* Cs2Sr3Br8 in C2/m: derived from DFT (r2SCAN) band gap of the r2SCAN starting point for G0W0 5.16 eV
* rhombohedral cuprous chromite in R-3m, start: r²SCAN: DFT (r2SCAN) band gap of the r2SCAN starting point for G0W0 1.94 eV
* monoclinic thallic sulfide in Cc: derived from DFT (r2SCAN) band gap of the r2SCAN starting point for G0W0 1.30 eV
* calcite-type scandium borate: derived from DFT (r2SCAN) band gap of the r2SCAN starting point for G0W0 4.81 eV
* tetragonal AgCuGa2Se4 in I-42m: derived from DFT (r2SCAN) band gap of the r2SCAN starting point for G0W0 0.16 eV
* zinc-blende AlAs in F-43m: derived from DFT (r2SCAN) band gap of the r2SCAN starting point for G0W0 1.82 eV
* cubic nickel(II) oxide, start: r²SCAN: DFT (r2SCAN) band gap of the r2SCAN starting point for G0W0 2.32 eV
* wurtz-stannite Ag2CdSiS4: derived from DFT (r2SCAN) band gap of the r2SCAN starting point for G0W0 1.52 eV
* monoclinic indium(III) sulfide in Cc: derived from DFT (r2SCAN) band gap of the r2SCAN starting point for G0W0 1.54 eV
* monoclinic Sr2Sc2O5 in C2/m: derived from DFT (r2SCAN) band gap of the r2SCAN starting point for G0W0 4.14 eV
* thortveitite-type indium germanate: derived from DFT (r2SCAN) band gap of the r2SCAN starting point for G0W0 2.71 eV
* monoclinic CuSi2P3 in Cc: derived from DFT (r2SCAN) band gap of the r2SCAN starting point for G0W0 0.52 eV
* delafossite cuprous ferrite in R-3m: DFT (r2SCAN) band gap of the r2SCAN starting point for G0W0 0.50 eV
* orthorhombic YMoO3 in Pnma, start: r²SCAN: DFT (r2SCAN) band gap of the r2SCAN starting point for G0W0 1.69 eV
* stannite-type CuZn2InSe4: derived from DFT (r2SCAN) band gap of the r2SCAN starting point for G0W0 0.71 eV
* triclinic AgZn3GaS5 in P1: derived from DFT (r2SCAN) band gap of the r2SCAN starting point for G0W0 2.22 eV
* orthorhombic indium oxyfluoride in Fddd: derived from DFT (r2SCAN) band gap of the r2SCAN starting point for G0W0 2.14 eV
* rhombohedral yttrium oxyfluoride: derived from DFT (r2SCAN) band gap of the r2SCAN starting point for G0W0 5.49 eV
* monoclinic Mg4ZnO5 in C2/m: derived from DFT (r2SCAN) band gap of the r2SCAN starting point for G0W0 4.35 eV
* Al8As7P in F-43m: derived from DFT (r2SCAN) band gap of the r2SCAN starting point for G0W0 1.74 eV
* Sr5Ta4O15 in P-3m1: derived from DFT (r2SCAN) band gap of the r2SCAN starting point for G0W0 3.63 eV
* rhombohedral Cd4ZnO5 in R3m: derived from DFT (r2SCAN) band gap of the r2SCAN starting point for G0W0 0.15 eV
* InVO3 in Pnma, start: r²SCAN: DFT (r2SCAN) band gap of the r2SCAN starting point for G0W0 0.43 eV
* monoclinic PbTi2O6 in C2/m: derived from DFT (r2SCAN) band gap of the r2SCAN starting point for G0W0 1.53 eV
* monoclinic CuCd2AlSe4 in Cm: derived from DFT (r2SCAN) band gap of the r2SCAN starting point for G0W0 0.45 eV
* Li2CdSiS4 in Pmn21: derived from DFT (r2SCAN) band gap of the r2SCAN starting point for G0W0 3.22 eV
* hexagonal Ba3ZrNb2O9 in P6_3/mmc, start: r²SCAN: derived from DFT (r2SCAN) band gap of the r2SCAN starting point for G0W0 0.57 eV
* rhombohedral LuBi3O6 in R-3: derived from DFT (r2SCAN) band gap of the r2SCAN starting point for G0W0 2.75 eV
* monoclinic AgCdInS3 in Cm: derived from DFT (r2SCAN) band gap of the r2SCAN starting point for G0W0 0.61 eV
* monoclinic Li2Sr9Zn4O14 in C2/m: derived from DFT (r2SCAN) band gap of the r2SCAN starting point for G0W0 2.64 eV
* Ag4TeSe2 in P1: derived from DFT (r2SCAN) band gap of the r2SCAN starting point for G0W0 0.49 eV
* delafossite YCuO2 in R-3m: derived from DFT (r2SCAN) band gap of the r2SCAN starting point for G0W0 2.92 eV